DFT results

YF3(010), reaction Y(acac)3* → Y vacancy + Y(acac)3(g) at a top Y atom (originally bonded to 8 F), surface unit cell of 1.66 nm² | HSE06-D3(BJ)//r²SCAN+rVV10 (remark: not checked against measurements; a state may be metastable) | desorption energy (E_des) of the etch product: 4.18 eV
Rh in Fm-3m, free-standing 0.66 nm thick (111) film, 3 atomic layers, with 8 F atoms/nm² adsorbed in an ordered layer on the top face, 300 K, current along [10-1] | RPBE on rescaled r²SCAN geometries (remark: not checked against measurements) | ballistic electrical conductance per unit width with a rigid -0.2 eV shift of the Fermi level: 13.9 G₀/nm | ballistic electrical conductance per unit width with a rigid -0.1 eV shift of the Fermi level: 14.5 G₀/nm | ballistic electrical conductance per unit width with a rigid +0.1 eV shift of the Fermi level: 12.7 G₀/nm | ballistic electrical conductance per unit width with a rigid +0.2 eV shift of the Fermi level: 13.0 G₀/nm
O vacancy with added H near the interface of HfO2/SiO2 on Si0.75Ge0.25(001) strained to Si, a-SiO2 region, distance d = 0.1 Å from interface 1, SiO2 on the top Si0.75Ge0.25(001) face | r2SCAN (remark: one site in one model; not checked against measurements) | binding energy (positive if bound) relative to interstitial H 6.6 Å into the Si0.75Ge0.25 (Fermi level at the VBM of Si0.75Ge0.25): 0.78 eV | binding energy (positive if bound) relative to interstitial H 6.6 Å into the Si0.75Ge0.25 (Fermi level at mid-gap of Si0.75Ge0.25): 0.78 eV | binding energy (positive if bound) relative to interstitial H 6.6 Å into the Si0.75Ge0.25 (Fermi level at the CBM of Si0.75Ge0.25): 0.61 eV
ZnO (P63mc) with H on 2.08% of the O sites (8.8×10²⁰ cm⁻³), periodic array of neutral dopants, at the undoped r2SCAN lattice, site symmetry 3m, no spin-orbit coupling | TASK on r²SCAN geometries (remark: not checked against measurements; another form is close in energy, and other methods may prefer it) | electron–dopant scattering potential (rms matrix element × cell volume) for states 0.60 Å⁻¹ apart and 1.05 eV from the band edge: 160 eV Å³
amorphous In-Zn-O with In:Zn = 2:1, Zn atom (bonded to 4 O at 1.93 to 2.13 Å), sample 2, generated by quenching, no defect introduced | HSE06 on r²SCAN geometries (remark: such values missed their lab check; a learned potential made the glass) | ⁶⁷Zn quadrupolar coupling constant C_Q: -29.9 MHz
two H sitting in one O vacancy of amorphous In-Ga oxide having In:Ga = 2:1, average over sites | HISS + transition-state theory with r²SCAN prefactors (remark: a learned potential made the glass; not checked against measurements; only 4 of 8 sites gave a value; in r2SCAN it would probably ionise first at some sites) | log10 of the rate per second for two H on metal sites converting to one H on metal and a hydroxyl, lowest-barrier path, charge 0, at 100 °C: -5.6 | log10 of the rate per second for two H on metal sites converting to one H on metal and a hydroxyl, lowest-barrier path, charge 0, at 250 °C: -0.2 | log10 of the rate per second for two H on metal sites converting to one H on metal and a hydroxyl, lowest-barrier path, charge 0, at 400 °C: 2.8
amorphous SiO2 with 4.1×10¹⁴ OH/cm², reaction O-H* + RuO4 → O-RuO3(OH)* at a full inhibitor layer of butylphosphonic acid (bound by BuPO3H2 + OH* → PC4H10O3* + H2O; 3.4 per nm²), 1.45 nm² surface unit cell | r²SCAN+rVV10 (remark: not checked against measurements; one patch of a glass that a learned potential made; the slab has a lower form) | transition-state energy relative to the separated reactants: 1.37 eV | barrier height measured from the adsorbed state: 2.09 eV | transition-state energy difference between the inhibited and uninhibited surfaces (inhibited − uninhibited, each at its best site): 0.74 eV | ΔEr for forming the adsorbed products from the non-interacting reactants: 1.35 eV
adsorbed SiFI2 on the Si-terminated (011) facet of IrSi (axes chosen so that b < a < c) | r²SCAN+rVV10//rev-vdW-DF2 (remark: the same calculation in rev-vdW-DF2 missed its lab check; some starts fell apart, so it may be short-lived) | formation energy relative to HF(g), SiH4(g), HI(g) and H2(g): -4.81 eV
W at the Σ19 (116)[1-10] symmetric tilt grain boundary in bcc Mo, 1.63 solute atoms per nm² | r2SCAN (remark: this method missed its lab check; the solute's site lies off the boundary plane) | ΔE_seg of the lowest-energy segregation site vs. the most stable bulk Mo site (negative = favourable): 0.00 eV
W(110) with one top-layer W atom replaced by Ge | rev-vdW-DF2 (remark: this method missed its lab check on pure metals) | formation energy of substitutional Ge on the W site (referenced to the elemental solids): -1.14 eV | ΔE_seg (this site minus the equivalent site at 4.4 Å depth): -2.27 eV
the aqueous cleavage of the Si-O bond of SiF3-OSi(NH2)3 (a cluster model of silicon oxynitride) by HF, 3 further explicit waters, etchant at 1 mol/L, associative path | PBE0-D3(BJ)/SMD//B3LYP-D4 (remark: this method missed its lab check; the change with temperature is unreliable) | log10(k_Eyring/s⁻¹) per bond at 80 °C with 1 mol/L etchant: 6.5
(-111)-oriented monoclinic ZrO2 after surface hydroxylation (4.5 × 10¹⁴ OH/cm² in bridging sites), surface Zr atom (bonded to 7 O; 1.2 Å below the surface's top heavy atom; one of 3 alike) | HSE06 ΔSCF on r²SCAN+rVV10 geometries (remark: its lab check passed, but had no case like this; less sure for a transition metal in a compound) | Zr 3d5/2 chemical shift referenced to the substrate's own Zr 3d5/2 line: 0.48 eV